Relaxed structures from a DFT study of Ni on Pt's site at the 1/2⟨110⟩ 60° dislocation in Pt (Fm-3m)

They can include metastable forms and reference structures, such as a clean host or a free molecule. Learned potentials proposed many of the starting structures, and made any amorphous part.

The defect in the dipole's cell (NiPt629), relaxed in PBEsol with the first 420 atoms held:
630
Lattice="42.2779 0 -0.6929 1.1936 27.1104 0.6847 0 0 8.3149" pbc="T T T"
Pt 19.886 1.14 -0.294
Pt 26.504 3.087 -0.287
Pt 40.86 10.074 -0.264
Pt 42.398 12.442 -0.335
Pt 14.929 1.365 -0.198
Pt 28.166 5.28 -0.194
Pt 23.306 5.441 -0.23
Pt 25.012 7.633 -0.173
Pt 39.349 7.726 -0.17
Pt 31.406 2.979 -0.138
Pt 41.211 3.319 -0.053
Pt 33.006 5.25 -0.098
Pt 37.839 5.403 -0.083
Pt 29.799 7.508 -0.136
Pt 34.577 7.553 -0.115
Pt 39.685 1.034 0.012
Pt 36.293 3.096 -0.031
Pt 6.497 8.136 0.16
Pt 19.104 19.406 0.208
Pt 3.283 10.302 0.276
Pt 1.832 7.935 0.397
Pt 19.376 26.111 0.375
Pt 3.902 3.552 0.641
Pt 0.425 5.613 0.55
Pt 2.385 1.282 0.67
Pt 5.384 5.79 0.67
Pt 7.409 1.505 0.841
Pt 42.799 23.824 0.782
Pt 22.359 1.022 1.047
Pt 17.409 1.259 1.143
Pt 24.053 3.176 1.091
Pt 40.049 12.33 1.115
Pt 41.607 14.702 1.062
Pt 12.444 1.446 1.191
Pt 28.954 3.017 1.151
Pt 19.124 3.394 1.151
Pt 9.064 3.68 1.159
Pt 30.59 5.237 1.244
Pt 25.738 5.352 1.16
Pt 20.866 5.542 1.173
Pt 15.929 5.752 1.247
Pt 27.405 7.556 1.227
Pt 22.625 7.728 1.214
Pt 41.734 7.829 1.162
Pt 38.498 9.97 1.181
Pt 33.849 3.011 1.324
Pt 14.135 3.605 1.255
Pt 35.419 5.313 1.308
Pt 40.266 5.507 1.277
Pt 10.762 5.854 1.346
Pt 32.19 7.507 1.269
Pt 36.963 7.631 1.253
Pt 17.899 7.949 1.26
Pt 13.284 8.148 1.343
Pt 19.616 10.17 1.302
Pt 37.2 0.908 1.405
Pt 42.171 1.156 1.377
Pt 38.747 3.204 1.353
Pt 8.763 8.133 1.436
Pt 14.958 10.408 1.369
Pt 21.236 12.392 1.36
Pt 16.558 12.638 1.411
Pt 2.049 26.11 1.411
Pt 7.009 26.345 1.436
Pt 10.299 10.499 1.458
Pt 11.866 12.784 1.473
Pt 18.149 14.861 1.467
Pt 13.451 15.044 1.499
Pt 8.742 15.061 1.545
Pt 15.062 17.283 1.539
Pt 10.327 17.362 1.539
Pt 7.154 19.589 1.536
Pt 3.893 21.74 1.505
Pt 8.726 21.892 1.52
Pt 5.439 24.047 1.453
Pt 5.625 10.413 1.583
Pt 7.17 12.741 1.56
Pt 4.032 14.919 1.631
Pt 5.595 17.263 1.58
Pt 2.381 19.417 1.591
Pt 16.719 19.502 1.596
Pt 11.931 19.631 1.558
Pt 13.566 21.857 1.617
Pt 10.327 24.161 1.561
Pt 4.186 8.041 1.68
Pt 0.937 10.184 1.742
Pt 2.468 12.557 1.679
Pt 0.869 17.07 1.684
Pt 18.426 21.693 1.653
Pt 20.14 23.853 1.695
Pt 15.229 24.049 1.711
Pt 21.849 25.993 1.715
Pt 11.971 26.372 1.709
Pt 16.908 26.219 1.792
Pt 2.878 5.714 1.933
Pt 1.406 3.435 2.005
Pt 4.893 1.414 2.082
Pt 41.839 25.987 2.124
Pt 6.46 3.672 2.175
Pt 42.273 19.314 2.337
Pt 42.398 12.442 2.437
Pt 19.886 1.14 2.478
Pt 9.943 1.492 2.474
Pt 26.504 3.087 2.484
Pt 21.594 3.28 2.498
Pt 23.306 5.441 2.541
Pt 40.859 10.074 2.507
Pt 14.929 1.365 2.573
Pt 31.406 2.979 2.634
Pt 16.637 3.508 2.587
Pt 28.166 5.28 2.577
Pt 18.411 5.65 2.59
Pt 8.079 5.824 2.644
Pt 29.799 7.508 2.636
Pt 25.012 7.633 2.599
Pt 39.349 7.726 2.602
Pt 20.252 7.835 2.617
Pt 36.293 3.096 2.741
Pt 41.211 3.319 2.719
Pt 11.615 3.668 2.662
Pt 33.006 5.25 2.674
Pt 37.839 5.403 2.688
Pt 13.394 5.828 2.683
Pt 34.577 7.553 2.657
Pt 15.576 8.061 2.684
Pt 21.955 10.049 2.667
Pt 17.285 10.295 2.717
Pt 39.685 1.034 2.783
Pt 11.017 8.177 2.773
Pt 12.629 10.482 2.798
Pt 18.898 12.518 2.77
Pt 14.214 12.732 2.826
Pt 2.986 23.939 2.84
Pt 4.534 26.236 2.789
Pt 6.497 8.136 2.932
Pt 7.97 10.47 2.898
Pt 9.519 12.784 2.899
Pt 15.803 14.967 2.87
Pt 11.096 15.078 2.904
Pt 17.423 17.193 2.923
Pt 7.96 17.331 2.938
Pt 12.695 17.344 2.923
Pt 4.767 19.512 2.939
Pt 9.541 19.634 2.925
Pt 1.466 21.637 2.916
Pt 6.312 21.83 2.886
Pt 11.142 21.902 2.95
Pt 7.883 24.131 2.87
Pt 9.486 26.403 2.935
Pt 3.283 10.302 3.048
Pt 4.817 12.664 3.001
Pt 6.387 15.004 2.968
Pt 3.231 17.173 3.01
Pt 19.104 19.406 2.98
Pt 14.325 19.58 2.967
Pt 15.994 21.783 3.035
Pt 12.779 24.121 3.044
Pt 1.679 14.814 3.077
Pt 17.681 23.958 3.103
Pt 19.376 26.111 3.147
Pt 1.832 7.935 3.169
Pt 14.443 26.308 3.173
Pt 0.425 5.613 3.322
Pt 2.385 1.282 3.441
Pt 3.902 3.552 3.412
Pt 5.385 5.79 3.442
Pt 7.409 1.505 3.613
Pt 42.799 23.824 3.553
Pt 22.359 1.022 3.818
Pt 41.607 14.702 3.833
Pt 17.409 1.259 3.915
Pt 28.954 3.017 3.923
Pt 24.053 3.176 3.863
Pt 19.124 3.394 3.923
Pt 9.064 3.68 3.931
Pt 25.738 5.352 3.931
Pt 20.866 5.543 3.944
Pt 41.734 7.829 3.933
Pt 40.049 12.33 3.886
Pt 12.444 1.446 3.963
Pt 14.135 3.605 4.027
Pt 30.59 5.237 4.016
Pt 40.266 5.507 4.048
Pt 15.929 5.752 4.018
Pt 32.19 7.507 4.04
Pt 27.405 7.556 3.998
Pt 36.963 7.631 4.025
Pt 22.625 7.728 3.986
Pt 17.9 7.949 4.032
Pt 38.498 9.97 3.953
Pt 42.171 1.156 4.149
Pt 33.849 3.011 4.096
Pt 38.747 3.204 4.125
Pt 35.419 5.313 4.079
Pt 10.763 5.854 4.118
Pt 13.284 8.148 4.114
Pt 19.616 10.17 4.074
Pt 14.958 10.408 4.14
Pt 21.236 12.392 4.132
Pt 37.2 0.908 4.177
Pt 8.763 8.133 4.208
Pt 10.299 10.499 4.23
Pt 16.558 12.638 4.183
Pt 11.866 12.784 4.245
Pt 18.149 14.861 4.239
Pt 5.439 24.047 4.225
Pt 2.049 26.11 4.182
Pt 7.009 26.345 4.208
Pt 7.17 12.741 4.331
Pt 13.451 15.044 4.271
Pt 8.742 15.061 4.316
Pt 15.062 17.283 4.311
Pt 10.327 17.362 4.311
Pt 7.153 19.589 4.308
Pt 11.931 19.631 4.33
Pt 3.893 21.74 4.277
Pt 8.726 21.892 4.292
Pt 10.327 24.161 4.332
Pt 5.625 10.413 4.355
Pt 2.468 12.557 4.45
Pt 4.032 14.919 4.403
Pt 5.595 17.263 4.352
Pt 2.381 19.417 4.362
Pt 16.719 19.502 4.367
Pt 18.426 21.693 4.425
Pt 13.566 21.857 4.389
Pt 4.186 8.041 4.452
Pt 0.937 10.184 4.514
Pt 0.869 17.07 4.456
Pt 20.14 23.853 4.467
Pt 15.229 24.049 4.482
Pt 21.849 25.992 4.487
Pt 11.971 26.372 4.48
Pt 16.908 26.219 4.564
Pt 2.878 5.714 4.705
Pt 1.406 3.435 4.777
Pt 4.894 1.414 4.854
Pt 6.46 3.672 4.947
Pt 41.839 25.987 4.895
Pt 42.273 19.314 5.109
Pt 19.886 1.14 5.25
Pt 9.943 1.492 5.246
Pt 42.398 12.442 5.208
Pt 14.929 1.365 5.345
Pt 26.504 3.087 5.256
Pt 21.594 3.28 5.27
Pt 28.166 5.28 5.349
Pt 23.306 5.441 5.313
Pt 40.859 10.074 5.279
Pt 31.406 2.979 5.406
Pt 16.638 3.508 5.359
Pt 11.615 3.668 5.433
Pt 33.006 5.25 5.445
Pt 18.412 5.65 5.362
Pt 8.079 5.824 5.416
Pt 29.799 7.508 5.408
Pt 25.012 7.633 5.37
Pt 34.577 7.553 5.428
Pt 39.349 7.726 5.373
Pt 20.252 7.835 5.389
Pt 21.955 10.049 5.439
Pt 36.293 3.096 5.513
Pt 41.211 3.319 5.491
Pt 37.839 5.403 5.46
Pt 13.394 5.828 5.455
Pt 15.576 8.061 5.456
Pt 11.017 8.177 5.545
Pt 17.285 10.295 5.489
Pt 18.898 12.518 5.542
Pt 39.685 1.034 5.555
Pt 12.629 10.482 5.569
Pt 14.214 12.732 5.597
Pt 15.803 14.967 5.641
Pt 2.986 23.939 5.612
Pt 7.883 24.131 5.642
Pt 4.534 26.236 5.56
Pt 6.497 8.136 5.703
Pt 7.97 10.47 5.67
Pt 9.519 12.784 5.67
Pt 6.387 15.004 5.739
Pt 11.096 15.078 5.675
Pt 17.423 17.193 5.695
Pt 7.96 17.331 5.71
Pt 12.695 17.344 5.695
Pt 4.767 19.512 5.711
Pt 9.541 19.634 5.697
Pt 14.325 19.58 5.739
Pt 1.465 21.637 5.688
Pt 6.312 21.83 5.658
Pt 11.142 21.902 5.722
Pt 9.486 26.403 5.706
Pt 3.283 10.302 5.819
Pt 4.817 12.664 5.772
Pt 1.679 14.814 5.848
Pt 3.231 17.173 5.782
Pt 19.104 19.406 5.751
Pt 15.994 21.783 5.807
Pt 12.779 24.121 5.815
Pt 1.832 7.935 5.94
Pt 17.68 23.958 5.875
Pt 19.376 26.111 5.919
Pt 14.443 26.308 5.944
Pt 0.425 5.613 6.093
Pt 2.385 1.282 6.213
Pt 3.902 3.552 6.184
Pt 5.385 5.79 6.213
Pt 42.799 23.824 6.325
Pt 7.409 1.505 6.384
Pt 22.359 1.022 6.59
Pt 24.053 3.176 6.634
Pt 41.607 14.702 6.605
Pt 17.409 1.259 6.687
Pt 12.444 1.446 6.735
Pt 28.954 3.017 6.695
Pt 19.124 3.394 6.695
Pt 9.064 3.68 6.702
Pt 25.738 5.352 6.703
Pt 20.866 5.543 6.716
Pt 41.734 7.829 6.705
Pt 38.498 9.97 6.725
Pt 40.049 12.33 6.658
Pt 14.135 3.605 6.798
Pt 30.59 5.237 6.788
Pt 40.266 5.507 6.82
Pt 15.929 5.752 6.79
Pt 32.19 7.507 6.812
Pt 27.405 7.556 6.77
Pt 36.963 7.631 6.797
Pt 22.625 7.728 6.758
Pt 17.9 7.949 6.803
Pt 19.616 10.17 6.846
Pt 37.2 0.908 6.948
Pt 42.171 1.156 6.921
Pt 33.849 3.011 6.867
Pt 38.747 3.204 6.897
Pt 35.419 5.313 6.851
Pt 10.762 5.854 6.889
Pt 13.284 8.148 6.886
Pt 14.958 10.408 6.912
Pt 21.236 12.392 6.904
Pt 8.763 8.133 6.98
Pt 10.299 10.499 7.002
Pt 16.558 12.638 6.954
Pt 11.866 12.784 7.017
Pt 18.149 14.861 7.011
Pt 13.451 15.044 7.042
Pt 3.893 21.74 7.048
Pt 5.439 24.047 6.996
Pt 2.049 26.11 6.954
Pt 7.009 26.345 6.979
Pt 5.625 10.413 7.126
Pt 7.17 12.741 7.103
Pt 8.742 15.061 7.088
Pt 5.595 17.263 7.123
Pt 15.062 17.283 7.083
Pt 10.327 17.362 7.083
Pt 2.381 19.417 7.134
Pt 16.719 19.502 7.139
Pt 7.153 19.589 7.08
Pt 11.931 19.631 7.101
Pt 8.726 21.892 7.063
Pt 10.327 24.161 7.104
Pt 4.186 8.041 7.224
Pt 2.468 12.557 7.222
Pt 4.032 14.919 7.174
Pt 0.869 17.07 7.227
Pt 18.426 21.693 7.196
Pt 13.566 21.857 7.16
Pt 20.14 23.853 7.239
Pt 0.937 10.184 7.286
Pt 15.229 24.049 7.254
Pt 21.849 25.992 7.259
Pt 16.908 26.219 7.336
Pt 11.971 26.372 7.252
Pt 1.406 3.435 7.549
Pt 2.878 5.714 7.477
Pt 4.893 1.414 7.625
Pt 6.46 3.672 7.718
Pt 41.839 25.987 7.667
Pt 42.273 19.314 7.88
Pt 9.943 1.492 8.018
Pt 21.594 3.28 8.042
Pt 16.637 3.508 8.131
Pt 18.411 5.65 8.134
Pt 11.615 3.668 8.205
Pt 8.079 5.824 8.187
Pt 13.393 5.828 8.227
Pt 20.252 7.835 8.16
Pt 15.576 8.061 8.227
Pt 21.955 10.049 8.211
Pt 11.017 8.177 8.317
Pt 17.285 10.295 8.261
Pt 12.629 10.482 8.341
Pt 18.898 12.518 8.314
Pt 4.533 26.236 8.332
Pt 7.97 10.47 8.442
Pt 14.214 12.732 8.369
Pt 9.519 12.784 8.442
Pt 15.803 14.967 8.413
Pt 11.096 15.078 8.447
Pt 6.312 21.83 8.429
Pt 2.986 23.939 8.384
Pt 7.883 24.131 8.414
Pt 4.817 12.664 8.544
Pt 6.387 15.004 8.511
Pt 17.423 17.193 8.467
Pt 7.96 17.331 8.482
Pt 12.695 17.344 8.467
Pt 4.767 19.512 8.483
Pt 9.541 19.634 8.468
Pt 14.325 19.58 8.511
Pt 1.465 21.637 8.46
Pt 11.142 21.902 8.493
Pt 9.485 26.403 8.478
Pt 1.679 14.814 8.62
Pt 3.231 17.173 8.554
Pt 15.994 21.783 8.578
Pt 17.68 23.958 8.647
Pt 12.779 24.121 8.587
Pt 14.443 26.308 8.716
Pt 24.829 0.914 -0.368
Pt 29.762 0.763 -0.283
Pt 39.259 14.59 -0.26
Pt 36.133 9.882 -0.16
Pt 37.696 12.228 -0.211
Pt 31.403 9.782 -0.118
Pt 26.668 9.854 -0.117
Pt 28.28 12.1 -0.077
Pt 32.986 12.088 -0.125
Pt 29.865 14.375 -0.052
Pt 34.555 14.409 -0.139
Pt 31.421 16.682 -0.052
Pt 34.721 0.796 -0.013
Pt 23.579 12.274 -0.045
Pt 25.171 14.501 0.012
Pt 28.492 18.99 0.049
Pt 20.491 14.741 0.061
Pt 26.778 16.734 0.051
Pt 22.116 16.965 0.12
Pt 31.001 21.228 0.056
Pt 23.841 19.186 0.159
Pt 25.813 21.382 0.17
Pt 20.867 21.59 0.249
Pt 27.607 23.524 0.166
Pt 29.296 25.68 0.238
Pt 32.665 23.449 0.265
Pt 22.612 23.738 0.269
Pt 24.328 25.875 0.278
Pt 34.319 25.634 0.583
Pt 36.347 21.349 0.765
Pt 37.829 23.591 0.784
Pt 39.346 25.862 0.753
Pt 41.305 21.53 0.872
Pt 27.294 0.823 1.028
Pt 39.889 19.209 1.017
Pt 38.439 16.847 1.14
Pt 35.34 12.143 1.224
Pt 36.908 14.485 1.191
Pt 35.197 19.011 1.24
Pt 32.244 0.735 1.26
Pt 29.035 9.796 1.27
Pt 33.768 9.813 1.254
Pt 24.306 9.942 1.271
Pt 30.632 12.066 1.288
Pt 25.926 12.17 1.324
Pt 32.208 14.362 1.294
Pt 33.745 16.681 1.289
Pt 27.515 14.407 1.368
Pt 22.831 14.617 1.424
Pt 29.098 16.657 1.395
Pt 30.704 18.942 1.399
Pt 24.447 16.842 1.476
Pt 19.775 17.085 1.527
Pt 26.17 19.074 1.502
Pt 28.343 21.294 1.503
Pt 30.12 23.445 1.534
Pt 21.484 19.299 1.578
Pt 33.651 21.311 1.561
Pt 23.323 21.482 1.602
Pt 25.099 23.624 1.603
Pt 26.81 25.766 1.622
Pt 31.786 25.638 1.723
Pt 35.268 23.467 2.025
Pt 36.835 25.728 2.113
Pt 40.324 23.708 2.189
Pt 38.849 21.428 2.262
Pt 24.828 0.914 2.404
Pt 40.789 16.961 2.446
Pt 29.761 0.761 2.489
Pt 39.258 14.59 2.512
Pt 37.52 19.106 2.495
Pt 36.133 9.881 2.612
Pt 32.986 12.081 2.648
Pt 37.696 12.227 2.56
Pt 34.554 14.408 2.632
Pt 36.091 16.738 2.606
Pt 31.402 9.778 2.654
Pt 26.668 9.854 2.655
Pt 28.278 12.095 2.695
Pt 23.578 12.274 2.727
Pt 29.862 14.355 2.721
Pt 31.425 16.638 2.736
Pt 34.721 0.796 2.759
Pt 25.171 14.5 2.784
Pt 20.491 14.741 2.833
Pt 26.771 16.732 2.826
Pt 28.457 18.979 2.845
Pt 32.944 19.005 2.756
Pt 30.965 21.252 2.847
Pt 22.116 16.965 2.892
Pt 23.846 19.186 2.934
Pt 25.803 21.38 2.943
Pt 27.602 23.52 2.937
Pt 20.866 21.59 3.021
Pt 32.657 23.445 3.038
Pt 22.611 23.738 3.041
Pt 29.294 25.676 3.011
Pt 24.327 25.874 3.049
Pt 34.315 25.632 3.355
Pt 36.341 21.349 3.536
Pt 39.345 25.861 3.524
Pt 41.305 21.53 3.643
Pt 37.826 23.59 3.555
Pt 27.294 0.823 3.798
Pt 39.887 19.21 3.786
Pt 38.438 16.847 3.91
Pt 32.243 0.735 4.031
Pt 29.035 9.795 4.043
Pt 33.768 9.813 4.026
Pt 24.306 9.942 4.042
Pt 35.34 12.143 3.996
Pt 36.908 14.485 3.961
Pt 35.208 19.007 4.031
Pt 30.632 12.064 4.062
Pt 25.926 12.171 4.097
Pt 27.515 14.409 4.142
Pt 32.208 14.36 4.067
Pt 33.746 16.681 4.071
Pt 22.831 14.618 4.196
Pt 29.099 16.659 4.172
Pt 30.705 18.941 4.202
Pt 24.45 16.845 4.25
Pt 19.775 17.085 4.298
Pt 26.18 19.078 4.287
Pt 21.484 19.299 4.347
Pt 28.333 21.293 4.278
Pt 33.648 21.307 4.332
Pt 30.118 23.438 4.316
Pt 23.322 21.483 4.374
Pt 25.098 23.625 4.375
Pt 26.809 25.766 4.394
Pt 31.784 25.636 4.494
Pt 35.264 23.466 4.797
Pt 36.834 25.727 4.884
Pt 38.853 21.429 5.032
Pt 40.325 23.708 4.96
Pt 24.829 0.914 5.175
Pt 40.788 16.962 5.217
Pt 29.761 0.762 5.26
Pt 37.696 12.227 5.332
Pt 39.259 14.59 5.283
Pt 37.531 19.105 5.27
Pt 31.403 9.781 5.426
Pt 26.668 9.854 5.426
Pt 36.133 9.882 5.383
Pt 32.986 12.087 5.421
Pt 34.555 14.408 5.404
Pt 36.097 16.738 5.378
Pt 34.721 0.796 5.53
Pt 28.28 12.1 5.467
Pt 23.578 12.275 5.498
Pt 29.864 14.371 5.495
Pt 31.422 16.675 5.523
Pt 25.172 14.502 5.555
Pt 20.492 14.742 5.605
Pt 26.782 16.739 5.601
Pt 32.901 19.023 5.565
Pt 30.976 21.212 5.643
Pt 22.117 16.966 5.663
Pt 28.511 18.999 5.65
Pt 23.843 19.187 5.706
Pt 25.811 21.383 5.717
Pt 27.605 23.524 5.71
Pt 20.867 21.59 5.793
Pt 32.656 23.442 5.809
Pt 22.612 23.739 5.813
Pt 29.295 25.678 5.783
Pt 24.328 25.875 5.821
Pt 34.316 25.632 6.126
Pt 36.353 21.349 6.306
Pt 37.831 23.592 6.326
Pt 39.347 25.862 6.295
Pt 41.306 21.53 6.414
Pt 27.294 0.824 6.57
Pt 39.892 19.209 6.56
Pt 36.908 14.485 6.734
Pt 38.44 16.846 6.683
Pt 32.245 0.736 6.803
Pt 29.035 9.798 6.814
Pt 33.768 9.814 6.798
Pt 24.307 9.943 6.814
Pt 30.633 12.074 6.833
Pt 35.341 12.143 6.768
Pt 32.207 14.377 6.839
Pt 33.755 16.683 6.837
Pt 35.203 19.012 6.794
Pt 25.926 12.17 6.868
Pt 27.516 14.41 6.912
Pt 29.115 16.689 6.941
Pt 22.831 14.617 6.967
Pt 24.45 16.844 7.02
Ni 30.703 18.944 6.965
Pt 26.18 19.078 7.049
Pt 19.775 17.085 7.07
Pt 21.482 19.299 7.12
Pt 28.369 21.308 7.051
Pt 33.672 21.318 7.105
Pt 23.326 21.484 7.145
Pt 30.133 23.443 7.082
Pt 25.102 23.626 7.147
Pt 26.811 25.767 7.165
Pt 31.787 25.639 7.266
Pt 35.276 23.471 7.568
Pt 40.326 23.708 7.732
Pt 36.838 25.73 7.656
Pt 38.853 21.428 7.805
Pt 40.789 16.961 7.99
Pt 37.528 19.106 8.04
Pt 36.097 16.739 8.15
Pt 32.893 19.018 8.263
